Calculated properties

La6AlInC2 (space group #225) by PBEsol (remark: doubtful: the cell and its end members may not have kept one structure) => formation energy referenced to the Pm-3m phases of La3AlC and La3InC 0.436 meV per atom